First-principles data

Task: estimate the PET-OMat-S (machine-learned potential) result for Ti3AlC2 (space group P63/mmc).
Answer: atomic volume 13 Å^3/atom